Relaxed structures from a DFT study of Cu(dmap)2 adsorbed on Al/Cu-terminated θ-CuAl2(101)

They can include metastable forms and reference structures, such as a clean host or a free molecule. Learned potentials proposed many of the starting structures, and made any amorphous part.

A slab (Al64C10Cu33H24N2O2), relaxed in rev-vdW-DF2 with the first 40 atoms held:
135
Lattice="14.366 0 0 -5.9777 13.0633 0 0 0 25" pbc="T T F"
Al 4.841 0.175 6
Al 9.481 1.808 6
Al -0.245 3.441 6
Al 4.395 5.074 6
Al 9.035 6.707 6
Al -0.691 8.339 6
Al 3.949 9.972 6
Al 8.589 11.605 6
Cu 0.677 1.055 6.348
Cu 5.317 2.688 6.348
Cu 9.958 4.321 6.348
Cu 0.232 5.954 6.348
Cu 4.872 7.587 6.348
Cu 9.512 9.22 6.348
Cu -0.214 10.852 6.348
Cu 4.426 12.485 6.348
Al 12.49 0.901 6.696
Al 2.764 2.534 6.696
Al 7.404 4.167 6.696
Al -2.322 5.8 6.696
Al 2.318 7.433 6.696
Al 6.958 9.066 6.696
Al -2.768 10.699 6.696
Al 1.872 12.332 6.696
Al 7.045 1.556 7.896
Al 11.685 3.189 7.896
Al 1.959 4.822 7.896
Al 6.599 6.455 7.896
Al -3.127 8.088 7.896
Al 1.513 9.721 7.896
Al 6.153 11.353 7.896
Al -3.573 12.986 7.896
Cu 4.492 1.402 8.244
Cu 9.132 3.035 8.244
Cu -0.594 4.668 8.244
Cu 4.046 6.301 8.244
Cu 8.686 7.934 8.244
Cu -1.04 9.567 8.244
Cu 3.6 11.2 8.244
Cu 8.24 12.833 8.244
Al 10.017 0.64 8.589
Al 0.32 2.289 8.588
Al 4.954 3.913 8.584
Al 9.577 5.531 8.611
Al -0.126 7.18 8.576
Al 4.52 8.813 8.601
Al 9.118 10.46 8.586
Al -0.577 12.07 8.577
Al 12.462 0.886 9.671
Al 2.746 2.503 9.737
Al -2.346 5.773 9.723
Al -2.789 10.646 9.743
Al 7.381 4.111 9.765
Al 2.299 7.374 9.771
Al 6.948 9.016 9.806
Al 1.841 12.263 9.77
Cu 3.628 0.088 10.123
Cu 8.258 1.718 10.135
Cu -1.886 8.262 10.132
Cu 2.739 9.879 10.146
Cu -1.421 3.386 10.177
Cu 3.193 4.99 10.158
Cu 7.829 6.623 10.156
Cu 7.376 11.559 10.217
Al 5.715 1.513 10.496
Al 10.337 3.221 10.489
Al 0.656 4.779 10.513
Al 5.292 6.399 10.506
Al 9.936 8.028 10.5
Al 0.187 9.692 10.514
Al 4.854 11.293 10.533
Al -4.92 13.017 10.55
Al 9.97 0.555 11.579
Al 4.434 8.714 11.634
Al 9.138 10.37 11.555
Al 4.873 3.834 11.661
Al 9.584 5.497 11.679
Al -0.216 7.118 11.669
Al -0.647 12.014 11.656
Al 0.214 2.215 11.822
Cu 11.955 2.021 11.896
Cu 7.436 0.334 12.037
Cu 7.013 5.208 12.042
Cu -2.719 6.878 12.014
Cu 1.893 8.503 12.042
Cu -3.155 11.778 12.009
Cu 2.341 3.615 12.057
Cu 6.564 10.07 12.094
Al 2.943 1.268 12.266
Al 7.368 2.817 12.326
Al -2.733 9.381 12.343
Al 6.878 12.903 12.287
Al -1.772 4.636 12.373
Al 2.343 6.118 12.366
Al 6.955 7.68 12.376
Al 1.878 11.007 12.357
O 6.764 11.707 13.607
Cu 13.106 1.84 13.98
H 10.306 3.638 14.007
O -1.482 4.057 14.054
H -5.31 12.425 14.064
H 1.533 0.821 14.622
H 9.457 2.178 14.553
H 4.583 10.514 14.601
H 5.399 12.855 14.666
H 11.554 5.465 14.791
C 6.11 12.02 14.846
C 9.975 3.086 14.897
C -5.103 13.061 14.931
H -0.578 6.452 14.985
C -1.991 4.819 15.163
C 5.34 10.808 15.344
N 13.986 0.556 15.489
H 9.247 3.716 15.455
H 6.021 9.956 15.496
N 11.117 2.709 15.73
C -0.898 5.713 15.733
H -4.58 12.453 15.695
C 7.115 12.493 15.901
H -0.023 5.106 16.015
C 11.816 3.889 16.245
H 7.745 11.64 16.223
H 4.825 11.026 16.292
H 0.666 2.165 16.371
H 10.17 0.973 16.453
H -1.257 6.255 16.622
C 0.009 1.341 16.68
C 10.627 1.896 16.842
H 6.533 12.822 16.773
H 12.644 3.541 16.884
H 11.143 4.496 16.894
H 13.486 1.754 17.166
H 0.552 0.708 17.409
H 9.859 2.435 17.438
H 11.448 1.629 17.521

A slab (Al64C10Cu33H24N2O2), relaxed in rev-vdW-DF2 with the first 40 atoms held:
135
Lattice="14.366 0 0 -5.9777 13.0633 0 0 0 25" pbc="T T F"
Al 4.841 0.175 6
Al 9.481 1.808 6
Al -0.245 3.441 6
Al 4.395 5.074 6
Al 9.035 6.707 6
Al -0.691 8.339 6
Al 3.949 9.972 6
Al 8.589 11.605 6
Cu 0.677 1.055 6.348
Cu 5.317 2.688 6.348
Cu 9.958 4.321 6.348
Cu 0.232 5.954 6.348
Cu 4.872 7.587 6.348
Cu 9.512 9.22 6.348
Cu -0.214 10.852 6.348
Cu 4.426 12.485 6.348
Al 12.49 0.901 6.696
Al 2.764 2.534 6.696
Al 7.404 4.167 6.696
Al -2.322 5.8 6.696
Al 2.318 7.433 6.696
Al 6.958 9.066 6.696
Al -2.768 10.699 6.696
Al 1.872 12.332 6.696
Al 7.045 1.556 7.896
Al 11.685 3.189 7.896
Al 1.959 4.822 7.896
Al 6.599 6.455 7.896
Al -3.127 8.088 7.896
Al 1.513 9.721 7.896
Al 6.153 11.353 7.896
Al -3.573 12.986 7.896
Cu 4.492 1.402 8.244
Cu 9.132 3.035 8.244
Cu -0.594 4.668 8.244
Cu 4.046 6.301 8.244
Cu 8.686 7.934 8.244
Cu -1.04 9.567 8.244
Cu 3.6 11.2 8.244
Cu 8.24 12.833 8.244
Al 10.015 0.64 8.588
Al 0.319 2.289 8.588
Al 4.953 3.913 8.584
Al 9.579 5.531 8.612
Al -0.125 7.18 8.576
Al 4.519 8.812 8.602
Al 9.119 10.46 8.585
Al -0.578 12.07 8.577
Al 12.462 0.883 9.669
Al 2.745 2.502 9.737
Al -2.343 5.773 9.725
Al -2.789 10.645 9.743
Al 7.381 4.11 9.764
Al 2.299 7.372 9.772
Al 6.948 9.013 9.806
Al 1.84 12.262 9.769
Cu 3.627 0.087 10.123
Cu 8.257 1.718 10.136
Cu -1.886 8.261 10.133
Cu 2.739 9.878 10.145
Cu -1.424 3.385 10.18
Cu 3.191 4.989 10.158
Cu 7.829 6.621 10.156
Cu 7.377 11.556 10.214
Al 5.713 1.512 10.495
Al 10.335 3.218 10.49
Al 0.65 4.777 10.518
Al 5.291 6.397 10.505
Al 9.935 8.025 10.5
Al 0.187 9.688 10.515
Al 4.856 11.287 10.53
Al -4.922 13.019 10.551
Al 9.969 0.546 11.573
Al 4.434 8.711 11.632
Al 9.14 10.37 11.551
Al 4.868 3.832 11.661
Al 9.581 5.496 11.684
Al -0.22 7.113 11.672
Al -0.647 12.012 11.654
Al 0.209 2.216 11.827
Cu 11.953 2.01 11.892
Cu 7.434 0.332 12.035
Cu 7.011 5.206 12.042
Cu -2.721 6.879 12.014
Cu 1.893 8.502 12.042
Cu -3.156 11.778 12.009
Cu 2.337 3.613 12.058
Cu 6.566 10.065 12.092
Al 2.942 1.268 12.266
Al 7.359 2.815 12.324
Al -2.733 9.381 12.342
Al 6.88 12.893 12.283
Al -1.834 4.617 12.385
Al 2.332 6.115 12.367
Al 6.954 7.676 12.376
Al 1.879 11.006 12.356
O 6.771 11.694 13.601
Cu 13.096 1.813 13.979
H 10.22 3.453 14.007
O -1.58 4.03 14.07
H -5.293 12.423 14.063
H 1.532 0.829 14.62
H 9.425 1.975 14.583
H 4.594 10.491 14.598
H 5.408 12.832 14.671
H 11.347 5.342 14.783
C 6.12 11.998 14.844
C 9.907 2.909 14.908
C -5.094 13.061 14.93
H -0.866 6.493 14.993
C -2.156 4.761 15.169
C 5.355 10.781 15.338
N 13.988 0.541 15.486
H 9.154 3.52 15.453
H 6.037 9.929 15.481
N 11.062 2.591 15.75
C -1.138 5.737 15.744
H -4.564 12.46 15.694
C 7.13 12.466 15.895
H -0.225 5.198 16.041
H 7.77 11.615 16.201
C 11.71 3.804 16.254
H 4.844 10.993 16.29
H 0.647 2.164 16.368
H 10.189 0.825 16.496
H -1.548 6.257 16.625
C -0.003 1.332 16.677
H 6.555 12.78 16.777
C 10.604 1.772 16.871
H 12.56 3.498 16.884
H 11.014 4.38 16.909
H 13.468 1.737 17.157
H 0.545 0.707 17.408
H 9.812 2.286 17.458
H 11.434 1.552 17.556

A slab (Al64C10Cu33H24N2O2), relaxed in rev-vdW-DF2 with the first 40 atoms held:
135
Lattice="14.366 0 0 -5.9777 13.0633 0 0 0 25" pbc="T T F"
Al 4.841 0.175 6
Al 9.481 1.808 6
Al -0.245 3.441 6
Al 4.395 5.074 6
Al 9.035 6.707 6
Al -0.691 8.339 6
Al 3.949 9.972 6
Al 8.589 11.605 6
Cu 0.677 1.055 6.348
Cu 5.317 2.688 6.348
Cu 9.958 4.321 6.348
Cu 0.232 5.954 6.348
Cu 4.872 7.587 6.348
Cu 9.512 9.22 6.348
Cu -0.214 10.852 6.348
Cu 4.426 12.485 6.348
Al 12.49 0.901 6.696
Al 2.764 2.534 6.696
Al 7.404 4.167 6.696
Al -2.322 5.8 6.696
Al 2.318 7.433 6.696
Al 6.958 9.066 6.696
Al -2.768 10.699 6.696
Al 1.872 12.332 6.696
Al 7.045 1.556 7.896
Al 11.685 3.189 7.896
Al 1.959 4.822 7.896
Al 6.599 6.455 7.896
Al -3.127 8.088 7.896
Al 1.513 9.721 7.896
Al 6.153 11.353 7.896
Al -3.573 12.986 7.896
Cu 4.492 1.402 8.244
Cu 9.132 3.035 8.244
Cu -0.594 4.668 8.244
Cu 4.046 6.301 8.244
Cu 8.686 7.934 8.244
Cu -1.04 9.567 8.244
Cu 3.6 11.2 8.244
Cu 8.24 12.833 8.244
Al 10.046 0.653 8.598
Al 0.291 2.284 8.579
Al 4.922 3.907 8.586
Al 9.571 5.54 8.607
Al -0.122 7.182 8.584
Al 4.493 8.803 8.61
Al 9.152 10.444 8.588
Al -0.575 12.074 8.589
Al 7.375 4.089 9.676
Al -2.359 5.79 9.688
Al 6.94 9.042 9.72
Al 12.477 0.851 9.797
Al 2.726 2.477 9.759
Al 2.294 7.385 9.778
Al -2.78 10.65 9.774
Al 1.859 12.283 9.774
Cu 3.635 0.091 10.143
Cu 3.154 4.993 10.138
Cu -1.89 8.266 10.143
Cu 7.384 11.527 10.139
Cu 8.283 1.732 10.156
Cu -1.456 3.375 10.181
Cu 7.843 6.647 10.185
Cu 2.742 9.892 10.163
Al 5.737 1.506 10.534
Al 10.393 3.158 10.506
Al 0.614 4.819 10.522
Al 5.227 6.487 10.499
Al 9.91 8.07 10.516
Al 0.189 9.691 10.523
Al 4.845 11.309 10.49
Al -4.888 12.921 10.511
Al 9.976 0.558 11.635
Al 0.289 2.199 11.566
Al 4.825 3.794 11.607
Al 9.567 5.452 11.695
Al -0.232 7.131 11.716
Al 4.466 8.76 11.706
Al 9.048 10.387 11.695
Al -0.653 12.014 11.666
Cu 6.836 5.184 11.812
Cu 2.334 3.616 12.045
Cu -2.764 6.932 12.025
Cu 6.54 10.126 12.017
Cu -3.185 11.782 12.043
Cu 7.446 0.36 12.053
Cu 12.09 1.911 12.08
Cu 1.901 8.511 12.054
Al -1.905 4.709 12.234
Al 7.617 2.898 12.337
Al 2.792 1.225 12.351
Al 2.341 6.12 12.356
Al 7.256 7.831 12.354
Al -2.765 9.399 12.362
Al 1.881 11.024 12.356
Al 6.505 12.582 12.371
O 12.374 3.506 13.541
Cu 8.158 4.911 13.75
O 7.656 7.067 13.933
H 10.842 4.326 14.676
C 11.767 3.729 14.825
H 10.621 1.884 14.88
H 5.559 5.141 15.049
H -1.025 5.214 15.049
H 7.103 9.528 15.016
H 6.042 7.303 15.217
C 7.148 7.372 15.239
H 10.978 6.451 15.287
H 6.06 3.48 15.434
H 12.294 1.747 15.489
C 11.406 2.397 15.457
H 8.646 8.884 15.635
C -1.631 4.541 15.7
N 7.56 4.935 15.744
C 7.551 8.774 15.678
C 6.138 4.528 15.752
H -1.925 7.244 15.919
H 8.275 3.01 16.235
H -0.923 3.847 16.181
C 7.713 6.334 16.208
C -2.782 6.59 16.197
H 8.792 6.519 16.324
H 11.047 2.555 16.485
C 8.334 4.036 16.623
H 9.385 4.354 16.65
N -2.342 5.303 16.727
H 7.212 8.973 16.707
H 5.712 4.635 16.769
H 10.978 7.118 16.949
H 7.234 6.455 17.202
H 7.929 4.054 17.654
H -0.607 6.077 17.73
C -1.536 5.494 17.925
H -1.25 4.518 18.343
H -2.122 6.036 18.682

A slab (Al64C10Cu33H24N2O2), relaxed in rev-vdW-DF2 with the first 40 atoms held:
135
Lattice="14.366 0 0 -5.9777 13.0633 0 0 0 25" pbc="T T F"
Al 4.841 0.175 6
Al 9.481 1.808 6
Al -0.245 3.441 6
Al 4.395 5.074 6
Al 9.035 6.707 6
Al -0.691 8.339 6
Al 3.949 9.972 6
Al 8.589 11.605 6
Cu 0.677 1.055 6.348
Cu 5.317 2.688 6.348
Cu 9.958 4.321 6.348
Cu 0.232 5.954 6.348
Cu 4.872 7.587 6.348
Cu 9.512 9.22 6.348
Cu -0.214 10.852 6.348
Cu 4.426 12.485 6.348
Al 12.49 0.901 6.696
Al 2.764 2.534 6.696
Al 7.404 4.167 6.696
Al -2.322 5.8 6.696
Al 2.318 7.433 6.696
Al 6.958 9.066 6.696
Al -2.768 10.699 6.696
Al 1.872 12.332 6.696
Al 7.045 1.556 7.896
Al 11.685 3.189 7.896
Al 1.959 4.822 7.896
Al 6.599 6.455 7.896
Al -3.127 8.088 7.896
Al 1.513 9.721 7.896
Al 6.153 11.353 7.896
Al -3.573 12.986 7.896
Cu 4.492 1.402 8.244
Cu 9.132 3.035 8.244
Cu -0.594 4.668 8.244
Cu 4.046 6.301 8.244
Cu 8.686 7.934 8.244
Cu -1.04 9.567 8.244
Cu 3.6 11.2 8.244
Cu 8.24 12.833 8.244
Al 10.052 0.647 8.6
Al 0.285 2.295 8.584
Al 4.948 3.907 8.581
Al 9.572 5.537 8.589
Al -0.121 7.191 8.584
Al 4.509 8.809 8.586
Al 9.136 10.427 8.614
Al -0.572 12.079 8.574
Al -2.344 5.78 9.665
Al -2.785 10.671 9.729
Al 12.481 0.847 9.802
Al 2.74 2.483 9.753
Al 7.37 4.098 9.77
Al 2.306 7.388 9.762
Al 6.936 9.006 9.767
Al 1.854 12.273 9.766
Cu 3.643 0.098 10.135
Cu 8.273 1.716 10.145
Cu 3.185 4.989 10.142
Cu 7.812 6.615 10.133
Cu -1.463 3.398 10.22
Cu -1.88 8.298 10.176
Cu 2.752 9.887 10.151
Cu 7.388 11.515 10.153
Al 5.72 1.529 10.513
Al 10.384 3.125 10.526
Al 0.625 4.813 10.524
Al 5.271 6.412 10.508
Al 9.884 8.12 10.495
Al 0.211 9.682 10.514
Al 4.853 11.288 10.501
Al -4.876 12.916 10.498
Al 9.968 0.538 11.616
Al 0.302 2.197 11.553
Al 9.512 5.446 11.586
Al -0.652 12.008 11.638
Al 4.88 3.847 11.657
Al -0.203 7.122 11.684
Al 4.443 8.732 11.658
Al 9.128 10.39 11.709
Cu -2.859 6.906 11.875
Cu 7.428 0.339 12.038
Cu 2.363 3.607 12.034
Cu 6.987 5.232 12.039
Cu 6.572 10.103 12.045
Cu -3.163 11.765 12.011
Cu 12.107 1.882 12.075
Cu 1.916 8.513 12.054
Al 2.791 1.208 12.342
Al -2.046 4.697 12.314
Al 2.364 6.125 12.328
Al 6.961 7.719 12.338
Al 7.405 2.842 12.356
Al -2.388 9.473 12.447
Al 1.902 11.018 12.352
Al 6.513 12.567 12.374
O 12.235 3.445 13.564
Cu -1.465 6.669 13.797
O -1.961 8.852 14.083
H 10.123 7.641 14.264
H 0.183 4.104 14.506
H -2.094 11.617 14.709
H 10.715 1.634 14.753
H -0.446 10.938 14.782
H 9.906 3.216 14.91
C 12.074 3.299 14.97
H 8.667 8.319 15.059
C 9.574 7.689 15.215
C 10.749 2.604 15.269
H 12.9 2.648 15.318
H 1.028 5.462 15.278
H -4.084 10.101 15.28
C -1.429 10.946 15.275
C 0.196 4.755 15.389
C -1.994 9.534 15.358
N -1.066 5.517 15.5
H 9.236 6.671 15.468
H 11.218 5.211 15.551
C 12.129 4.62 15.743
H -1.347 8.948 16.03
C -3.402 9.542 15.959
H 10.627 2.426 16.348
H 0.365 4.143 16.297
N 10.43 8.21 16.276
H -1.3 11.361 16.288
H -0.143 7.144 16.484
C -0.963 6.435 16.657
H 12.124 4.342 16.817
H -1.912 6.979 16.77
H -3.342 10.124 16.894
C 9.714 8.198 17.548
H 8.815 8.855 17.542
H -0.748 5.863 17.582
H 9.38 7.174 17.771
H 10.379 8.528 18.36
